tetragonal Co2La5Te in I4/mcm was studied in DFT (r2SCAN), where its states at the Fermi level per eV per atom of its element (La 5d) equals 0.77, its states at the Fermi level per eV per atom of its element (La 4f) equals 0.093, its states at the Fermi level per eV per atom of its element (Co 3d) equals 0.56, its states at the Fermi level per eV per atom of its element (Te 5s) equals 0.019 and its states at the Fermi level per eV per atom of its element (Te 5p) equals 0.11.
monoclinic C3H6S4 in P21/c was studied in r2SCAN+rVV10, where its nearest neighbours (C–H) equals 1.09 Å and its nearest neighbours (C–S) equals 1.79 Å.
LiTlNbF6 in P-31c was studied in DFT (r2SCAN), where its magnetisation equals 0.077 T.
Within DFT (r2SCAN), cubic GeMg3Ni2 in Fd-3m is found to have a mean Bader basin volume (Mg) of 7.1 Å³, a mean Bader basin volume (Ni) of 25.8 Å³ and a mean Bader basin volume (Ge) of 19.1 Å³.
Within DFT (r2SCAN), cubic FeGa4 in Im-3m is found to have a log moment slope with log volume of 1.22 and a hydrostatic bulk modulus of 86.8 GPa.
Fe2TiCl8 in C2/m was studied in hybrid DFT (HSE06), where its calculated least direct gap equals 1.79 eV.
PdGeS3 in C2/m was studied in r2SCAN+rVV10, where its band centre from the valence band top (filled shells, S 3p) equals -3.02 eV.
orthorhombic Fe5MoV6 in Immm was studied in DFT (r2SCAN), where its resistivity times mean free path along worst axis equals 12.5 ×10⁻¹⁶ Ω m² and its spin polarisation of current equals 16 %.
Within DFT (r2SCAN), hexagonal CoSe2Ti6 in P-62m is found to have a field gradient Vzz (Co) of 6.62 ×10²¹ V/m², a field gradient's asymmetry (Co) of 0.00, a quadrupole coupling size (Co) of 67.3 MHz, a highest NQR line (Co) of 14.4 MHz, a field gradient Vzz (Se) of -5.22 ×10²¹ V/m² and a field gradient's asymmetry (Se) of 0.00.
Within DFT (r2SCAN), triclinic Ag2Nb4O19Se4 in P-1 is found to have an electron density of states mass of 1.5 m_e, an effective density of conduction states at 300 K of 4.8e+19 per cm³, a distance to the next conduction band of 0.26 eV, a hole mass of 11 m_e, a hole density of states mass of 6.6 m_e and an effective density of valence states at 300 K of 4.3e+20 per cm³.
hcp Hf in P63/mmc was studied in DFT (r2SCAN), where its unscreened plasma energy of free electrons equals 4.28 eV, its least unscreened plasma energy over polarisations equals 4.21 eV, its lowest plasmon equals 9.27 eV, its sunlight absorbed by an opaque piece equals 43 %, its daylight through a 10 nm film equals 17 % and its width of hyperbolic range equals 0.00 eV.
Within r2SCAN+rVV10, monoclinic Ba3Ni2Sr in C2/m is found to have a nearest neighbours (Ni–Ni) of 2.28 Å, a nearest neighbours (Ba–Ni) of 2.95 Å and a nearest neighbours (Sr–Ni) of 3.01 Å.